DFT results

| compound | symmetry | functional | result |
|---|---|---|---|
| Y3PtIn3Sn2 | P-62m | r²SCAN | mean Bader charge on yttrium atoms 1.60 e; mean Bader charge on platinum atoms -1.71 e; mean Bader charge on indium atoms -0.04 e; mean Bader charge on tin atoms -1.47 e |
| Cu2NiCr3Se8 | R-3m | r²SCAN | mean Bader charge on copper atoms 0.49 e; mean Bader charge on nickel atoms 0.57 e; mean Bader charge on chromium atoms 1.24 e; mean Bader charge on selenium atoms -0.66 e |
| Ni8Ga2Si | C2/m | r²SCAN | mean Bader charge on nickel atoms -0.15 e; mean Bader charge on gallium atoms 0.39 e; mean Bader charge on silicon atoms 0.40 e |
| C11H17FN8O3 | P-1 | r2SCAN+rVV10 | mean Bader charge on carbon atoms 0.96 e; mean Bader charge on hydrogen atoms 0.27 e; mean Bader charge on oxygen atoms -1.27 e; mean Bader charge on nitrogen atoms -1.33 e; mean Bader charge on fluorine atoms -0.69 e |
| Cs3ZnI5 | Pnma | r2SCAN+rVV10 | mean Bader charge on cesium atoms 0.82 e; mean Bader charge on zinc atoms 0.80 e; mean Bader charge on iodine atoms -0.65 e |
| VCoB | Cmcm | r²SCAN | mean Bader charge on vanadium atoms 1.21 e; mean Bader charge on cobalt atoms -0.28 e; mean Bader charge on boron atoms -0.93 e |
| MgAl2(PO4)3 | Cc | r²SCAN | mean Bader charge on magnesium atoms 1.78 e; mean Bader charge on aluminum atoms 2.61 e; mean Bader charge on phosphorus atoms 3.94 e; mean Bader charge on oxygen atoms -1.57 e |
| Y4SiAsTe2 | P2/m | r2SCAN+rVV10 | mean Bader charge on yttrium atoms 1.74 e; mean Bader charge on silicon atoms -2.17 e; mean Bader charge on arsenic atoms -1.94 e; mean Bader charge on tellurium atoms -1.42 e |
| langasite-type catangasite | - | r²SCAN | mean Bader charge on calcium atoms 1.66 e; mean Bader charge on gallium atoms 1.99 e; mean Bader charge on tantalum atoms 3.04 e; mean Bader charge on silicon atoms 3.30 e; mean Bader charge on oxygen atoms -1.47 e |
| Ba6Zn6ZrS14 | I4/mcm | r2SCAN+rVV10 | mean Bader charge on barium atoms 1.52 e; mean Bader charge on zinc atoms 0.92 e; mean Bader charge on zirconium atoms 2.20 e; mean Bader charge on sulfur atoms -1.20 e |
| La3Pd2Ge3 | Cmcm | r²SCAN | mean Bader charge on lanthanum atoms 1.54 e; mean Bader charge on palladium atoms -0.94 e; mean Bader charge on germanium atoms -0.92 e |
| NaMg2CoH8 | P-3m1 | r²SCAN | mean Bader charge on sodium atoms 0.89 e; mean Bader charge on magnesium atoms 1.68 e; mean Bader charge on cobalt atoms 0.11 e; mean Bader charge on hydrogen atoms -0.55 e |